Computed values

Crystal; System; Theory; Remark; Initial-state ΔBE(Zn 1s) vs. the Zn mean in the defect-free film [eV]; ΔEB(Zn 1s, initial state) with respect to the same site in the defect-free cell [eV]
amorphous indium zinc oxide with an atomic In:Zn ratio of 1:5; "Zn atom (bonded to 4 O; 3.54 Å from the defect) at two interstitial H from a split H2 (charge 0; as one H on metal and a hydroxyl; the metals nearest to either H are Zn at 1.7 Å, Zn at 1.7 Å, Zn at 2.3 Å, Zn at 2.4 Å and Zn at 2.6 Å)"; DFT-r2SCAN; "not checked against measurements; a learned potential made the glass; with the core hole its sign may differ"; 0.03; 0.10
amorphous In-Ga-Zn oxide (In:Ga:Zn = 3:1:1); "Zn atom (bonded to 3 O; to 4 O without the defect; 2.42 Å from the defect) at an O vacancy (charge 0; the missing O was bonded to 3 In and 1 Zn; nearest metals In at 1.8 Å, In at 2.1 Å, Zn at 2.4 Å, In at 2.4 Å and Ga at 2.9 Å)"; DFT-r2SCAN; "not checked against measurements; a learned potential made the glass; with the core hole its sign may differ"; 0.79; 0.97
In-Ga-Zn oxide (amorphous, 3:2:1 metal atomic ratio); "Zn atom (bonded to 4 O; to 5 O without the defect; 2.32 Å from the defect) at an O vacancy (charge 0; the missing O was bonded to 1 Ga and 3 Zn; nearest metals Zn at 1.6 Å, Ga at 1.7 Å, Zn at 2.3 Å, Zn at 2.5 Å and In at 3.2 Å)"; DFT-r2SCAN; "not checked against measurements; a learned potential made the glass; with the core hole its sign may differ"; 0.20; 0.51
In-Ga-Zn oxide (amorphous, 1:2:1 metal atomic ratio); "Zn atom (with a share of the trapped electrons; neighbours O at 1.97, 2.11 and 2.15 Å; nearest metal Ga at 2.58 Å; 1.71 Å from the defect) at an O vacancy holding one H (charge -1; as H on metal; the missing O was bonded to 1 In, 1 Ga and 1 Zn; nearest metals Ga at 1.6 Å, Zn at 1.7 Å, In at 2.5 Å, Zn at 3.2 Å and Ga at 3.2 Å)"; DFT-r2SCAN; "not checked against measurements; a learned potential made the glass; metals trap two of the electrons, and in HSE06 such forms are almost never as stable as charge +1; without the cell's charged background, about 0.2 eV higher per unit of positive charge; with the core hole its sign may differ"; 0.43; 0.37
amorphous gallium zinc oxide with an atomic Ga:Zn ratio of 1:2; "Zn atom (bonded to 4 O; to 5 O without the defect; 2.26 Å from the defect) at an O vacancy (charge 0; the missing O was bonded to 1 Ga and 3 Zn; nearest metals Ga at 1.4 Å, Zn at 1.6 Å, Zn at 2.2 Å, Zn at 2.3 Å and Zn at 3.2 Å)"; DFT-r2SCAN; "not checked against measurements; a learned potential made the glass; with the core hole its sign may differ"; 0.28; 0.44
amorphous gallium zinc oxide with an atomic Ga:Zn ratio of 5:1; "Zn atom (bonded to 5 O; to 4 O without the defect; 2.51 Å from the defect) at interstitial H (charge -1; as a hydroxyl; nearest metals Ga at 2.4 Å, Zn at 2.5 Å, Zn at 2.5 Å, Ga at 2.6 Å and Ga at 2.7 Å)"; DFT-r2SCAN; "not checked against measurements; a learned potential made the glass; metals trap two of the electrons; includes a lasting rearrangement of the glass; without the cell's charged background, about 0.2 eV higher per unit of positive charge; with the core hole its sign may differ"; 0.40; 0.33
amorphous gallium zinc oxide with an atomic Ga:Zn ratio of 1:5; "Zn atom (bonded to 4 O; 3.04 Å from the defect) at an O vacancy holding one H (charge +1; as H on metal; the missing O was bonded to 1 Ga and 2 Zn; nearest metals Zn at 1.7 Å, Zn at 1.8 Å, Ga at 2.9 Å, Zn at 3.0 Å and Zn at 3.5 Å)"; DFT-r2SCAN; "not checked against measurements; a learned potential made the glass; without the cell's charged background, about 0.2 eV higher per unit of positive charge; with the core hole its sign may differ"; 0.09; -0.06
amorphous InGaZnO4 (cooled at 270 K/ps); "Zn atom (neighbours O at 1.91, 1.99 and 2.03 Å; H at 1.70 Å; nearest metal Zn at 2.87 Å; 1.7 Å from the defect) at an O vacancy holding one H (charge -1; as H on metal; the missing O was bonded to 1 In, 1 Ga and 2 Zn; nearest metals Ga at 1.7 Å, Zn at 1.9 Å, In at 2.1 Å, Zn at 2.2 Å and Zn at 3.4 Å)"; DFT-r2SCAN; "not checked against measurements; a learned potential made the glass; metals trap two of the electrons, and in HSE06 such forms are almost never as stable as charge +1; without the cell's charged background, about 0.2 eV higher per unit of positive charge; with the core hole its sign may differ"; 0.66; 0.32
amorphous In-Zn oxide (In:Zn = 2:1); "Zn atom (bonded to 5 O; 3.43 Å from the defect) at an O vacancy (charge +2; the missing O was bonded to 3 In; nearest metals In at 1.9 Å, In at 2.2 Å, In at 2.5 Å, In at 3.0 Å and In at 3.2 Å)"; DFT-r2SCAN; "not checked against measurements; a learned potential made the glass; without the cell's charged background, about 0.2 eV higher per unit of positive charge; with the core hole its sign may differ"; 0.22; 0.12
amorphous indium zinc oxide with an atomic In:Zn ratio of 1:1; "Zn atom (bonded to 4 O; 3.65 Å from the defect) at an O vacancy (charge 0; the missing O was bonded to 4 In; nearest metals In at 1.4 Å, In at 2.0 Å, In at 2.4 Å, In at 2.5 Å and Zn at 3.3 Å)"; DFT-r2SCAN; "not checked against measurements; a learned potential made the glass; with the core hole its sign may differ"; 0.42; 0.08
amorphous In-Ga-Zn oxide (In:Ga:Zn = 2:1:3); "Zn atom (bonded to 4 O; 3.58 Å from the defect) at an O vacancy holding one H (charge +1; as H on metal; the missing O was bonded to 1 Ga and 3 Zn; nearest metals Zn at 1.8 Å, Zn at 2.0 Å, Zn at 2.3 Å, Ga at 2.9 Å and Zn at 3.4 Å)"; DFT-r2SCAN; "not checked against measurements; a learned potential made the glass; without the cell's charged background, about 0.2 eV higher per unit of positive charge; with the core hole its sign may differ"; 0.23; -0.03
In-Ga-Zn oxide (amorphous, 1:1:4 metal atomic ratio); "Zn atom (bonded to 4 O; 3.82 Å from the defect) at an O vacancy holding one H (charge +1; as H on metal; the missing O was bonded to 1 In, 1 Ga and 2 Zn; nearest metals Ga at 1.8 Å, Zn at 2.0 Å, In at 2.5 Å, Zn at 2.6 Å and Ga at 3.2 Å)"; DFT-r2SCAN; "not checked against measurements; a learned potential made the glass; without the cell's charged background, about 0.2 eV higher per unit of positive charge; with the core hole its sign may differ"; 0.00; -0.03
amorphous In-Ga-Zn oxide (In:Ga:Zn = 2:3:1); "Zn atom (bonded to 4 O; 3.82 Å from the defect) at an O vacancy (charge 0; the missing O was bonded to 2 Ga and 1 Zn; nearest metals Ga at 1.6 Å, Ga at 1.7 Å, Zn at 2.7 Å, Ga at 3.4 Å and Zn at 3.5 Å)"; DFT-r2SCAN; "not checked against measurements; a learned potential made the glass; with the core hole its sign may differ"; 0.06; 0.08
amorphous In-Ga-Zn oxide (In:Ga:Zn = 2:1:1); "Zn atom (bonded to 4 O; 3.11 Å from the defect) at an O vacancy holding one H (charge -1; as H on metal; the missing O was bonded to 3 In and 1 Zn; nearest metals In at 1.8 Å, In at 2.1 Å, Zn at 2.2 Å, In at 2.3 Å and Ga at 3.2 Å)"; DFT-r2SCAN; "not checked against measurements; a learned potential made the glass; it may ionize in a larger cell; metals trap two of the electrons, and in HSE06 such forms are almost never as stable as charge +1; without the cell's charged background, about 0.2 eV higher per unit of positive charge; with the core hole its sign may differ"; -0.29; -0.01
amorphous In-Ga-Zn oxide (In:Ga:Zn = 2:1:2); "Zn atom (bonded to 4 O; 3.77 Å from the defect) at interstitial H (charge +1; as a hydroxyl; nearest metals Zn at 2.4 Å, Zn at 2.5 Å, Zn at 2.5 Å, In at 2.6 Å and In at 3.0 Å)"; DFT-r2SCAN; "not checked against measurements; a learned potential made the glass; includes a lasting rearrangement of the glass; without the cell's charged background, about 0.2 eV higher per unit of positive charge; with the core hole its sign may differ"; -0.17; 0.17
In-Ga-Zn oxide (amorphous, 1:3:6 metal atomic ratio); "Zn atom (bonded to 4 O; 3.24 Å from the defect) at an O vacancy holding one H (charge +1; as H on metal; the missing O was bonded to 4 Zn; nearest metals Zn at 2.0 Å, Zn at 2.0 Å, Zn at 2.9 Å, Zn at 2.9 Å and Zn at 3.3 Å)"; DFT-r2SCAN; "not checked against measurements; a learned potential made the glass; without the cell's charged background, about 0.2 eV higher per unit of positive charge; with the core hole its sign may differ"; 0.45; 0.15
amorphous In-Ga-Zn oxide (In:Ga:Zn = 5:1:6); "Zn atom (bonded to 4 O; to 5 O without the defect; 3.22 Å from the defect) at an O vacancy holding two H (charge +2; as one H on metal and a hydroxyl; the missing O was bonded to 1 In and 2 Zn; nearest metals Zn at 1.9 Å, Zn at 2.0 Å, In at 2.2 Å, Zn at 2.7 Å and Zn at 3.1 Å)"; DFT-r2SCAN; "not checked against measurements; a learned potential made the glass; without the cell's charged background, about 0.2 eV higher per unit of positive charge; with the core hole its sign may differ"; -0.03; -0.02
amorphous Ga-Zn oxide (Ga:Zn = 2:1); "Zn atom (bonded to 4 O; 3.21 Å from the defect) at interstitial H (charge -1; as H on metal; nearest metals Ga at 1.6 Å, Zn at 1.8 Å, Ga at 2.9 Å, Ga at 3.2 Å and Zn at 3.2 Å)"; DFT-r2SCAN; "not checked against measurements; a learned potential made the glass; usually not the lowest form at this charge; without the cell's charged background, about 0.2 eV higher per unit of positive charge; with the core hole its sign may differ"; 0.15; 0.05
In-Ga-Zn oxide (amorphous, 5:1:3 metal atomic ratio); "Zn atom (bonded to 4 O and 1 H; to 4 O without the defect; 1.73 Å from the defect) at an O vacancy holding one H (charge -1; as H on metal; the missing O was bonded to 2 In and 2 Zn; nearest metals In at 1.6 Å, In at 2.0 Å, Zn at 2.1 Å, Zn at 3.2 Å and Zn at 3.5 Å)"; DFT-r2SCAN; "not checked against measurements; a learned potential made the glass; metals trap two of the electrons, and in HSE06 such forms are almost never as stable as charge +1; without the cell's charged background, about 0.2 eV higher per unit of positive charge; with the core hole its sign may differ"; 0.34; 0.00
amorphous Ga-Zn oxide (Ga:Zn = 1:1); "Zn atom (bonded to 4 O; 3.19 Å from the defect) at an O vacancy (charge +2; the missing O was bonded to 1 Ga and 2 Zn; nearest metals Ga at 2.3 Å, Zn at 2.4 Å, Zn at 2.9 Å, Ga at 2.9 Å and Ga at 3.1 Å)"; DFT-r2SCAN; "not checked against measurements; a learned potential made the glass; without the cell's charged background, about 0.2 eV higher per unit of positive charge; with the core hole its sign may differ"; -0.02; -0.05
amorphous indium zinc oxide with an atomic In:Zn ratio of 1:3; "Zn atom (neighbours O at 1.95, 1.99 and 2.07 Å; H at 1.62 Å; nearest metal Zn at 2.74 Å; 1.62 Å from the defect) at an O vacancy with one H 3.2 Å away (charge -1; as H on metal; the missing O was bonded to 4 Zn; the metals nearest to the vacant site are Zn at 1.5 Å, Zn at 1.6 Å, Zn at 2.0 Å, Zn at 2.7 Å and Zn at 3.2 Å)"; DFT-r2SCAN; "not checked against measurements; a learned potential made the glass; it may ionize in a larger cell; metals trap two of the electrons, and in HSE06 such forms are almost never as stable as charge +1; without the cell's charged background, about 0.2 eV higher per unit of positive charge; with the core hole its sign may differ"; 0.58; 0.47
In-Ga-Zn oxide (amorphous, 1:1:2 metal atomic ratio); "Zn atom (bonded to 4 O; 3.39 Å from the defect) at an O vacancy holding two H (charge 0; as two H on metals; the missing O was bonded to 1 In, 1 Ga and 2 Zn; nearest metals In at 2.1 Å, Zn at 2.1 Å, Zn at 2.1 Å, Ga at 2.5 Å and Zn at 3.4 Å)"; DFT-r2SCAN; "not checked against measurements; a learned potential made the glass; with the core hole its sign may differ"; 0.30; 0.17